{"compound": "(0 1 0)-oriented orthorhombic ordered In0.5Al0.5N surface", "space_group": "#33", "system": "film thickness 10.0 Å", "method": "PBEsol", "IP [eV]": 5.58}
{"compound": "θ-Al2O3", "space_group": "C2/m", "system": "(100) surface, 17.4 Å film", "method": "r2SCAN", "surface formation energy [J/m2]": 0.81, "expt.": "Al2O3 (phase not stated): mean surface energy = 0.905 J/m² (polycrystal)"}